Computed values

| Formula | Symmetry | System | Functional | Remark | Formation energy [eV] |
|---|---|---|---|---|---|
| MnCuCs₂Cl₆ | I4/mmm, No. 139 | neutral vacant Cs site (VCs), 30-atom cell, from the pure elements | DFT (PBEsol) | doubtful | 4.28 |
| GaNi₂Sc | Fm-3m, No. 225 | neutral vacant Sc site (VSc), 32-atom cell, from the pure elements | optPBE-vdW | - | 2.82 |